formula  system  theory  remark  thermochemical threshold energy at 0 K [eV]
gas-phase dissociative ionization e⁻ + BCl2(dmae) → BCl(dmae)⁺ + Cl + 2 e⁻  dmae: 2-dimethylaminoethoxo  r²SCAN-D4//ωB97X-D3(BJ)  not checked against measurements  9.42
formation of the ZrOI⁺/I⁻ ion pair in electron collisions with free ZrOI2 molecules  -  CCSD(T)//ωB97X-D3(BJ)  not checked against measurements  7.72
gas-phase dissociative electron attachment e⁻ + SiMeI3 → SiMeI2⁻ + I  -  r²SCAN-D4//ωB97X-D3(BJ)  not checked against measurements  0.53
the gas-phase dissociative ionization e⁻ + RhCl2(OH) → RhCl2 + OH⁺ + 2 e⁻  -  B2GP-PLYP-D3(BJ)//ωB97X-D3(BJ)  not checked against measurements; a ground state's spin is unsure  15.33
gas-phase dissociative ionization e⁻ + BCl2(OMe) → BCl(OMe) + Cl⁺ + 2 e⁻  -  r²SCAN-D4//ωB97X-D3(BJ)  not checked against measurements  18.05
the gas-phase dissociative electron attachment e⁻ + ReO3Me → ReO3 + CH3⁻  -  B2GP-PLYP-D3(BJ)//ωB97X-D3(BJ)  not checked against measurements  3.59
electron-induced heterolytic cleavage of gas-phase Ag(O2CH) into the Ag cation and the O2CH anion  -  PBE0-D3(BJ)//ωB97X-D3(BJ)  not checked against measurements  7.17
the gas-phase dissociative electron attachment e⁻ + MgCp(NHMe) → MgCp⁻ + NHMe  -  ωB97M-V//ωB97X-D3(BJ)  not checked against measurements  2.18
electron-induced loss of a singly charged hydrogen cation from gas-phase GeH3(NCO) leaving neutral GeH2(NCO) and 2 free electrons  -  PBE0-D3(BJ)//ωB97X-D3(BJ)  not checked against measurements  17.02
gas-phase electron-impact dissociative ionization e + TiCl4(OH2) → TiCl4⁺ + H2O + 2e  -  ωB97M-V//ωB97X-D3(BJ)  not checked against measurements  11.64
electron-induced dipolar dissociation (DD) of an isolated YCl molecule into Y⁺ and Cl⁻  -  ωB97M-V//ωB97X-D3(BJ)  not checked against measurements; a ground state's spin is unsure; spin-contaminated  7.80
gas-phase dissociative electron attachment e⁻ + NHiPr → iPr⁻ + NH  parent molecule: isopropylaminyl radical  r²SCAN-D4//ωB97X-D3(BJ)  not checked against measurements  3.57
gas-phase dissociative ionization e⁻ + MoCp2H → MoCp2⁺ + H + 2 e⁻  -  PBE0-D3(BJ)//ωB97X-D3(BJ)  not checked against measurements  8.38
gas-phase dissociative electron attachment e⁻ + GeH3(SiMe3) → GeH3⁻ + SiMe3  -  B2GP-PLYP-D3(BJ)//ωB97X-D3(BJ)  not checked against measurements  1.74
the gas-phase dissociative electron attachment e⁻ + Mo(O)H → MoO + H⁻  -  ωB97M-V//ωB97X-D3(BJ)  not checked against measurements  2.24
the gas-phase ion-pair formation e⁻ + C2F5 → CF3⁺ + CF2⁻ + e⁻  parent molecule: pentafluoroethyl radical  r²SCAN-D4//ωB97X-D3(BJ)  not checked against measurements  11.25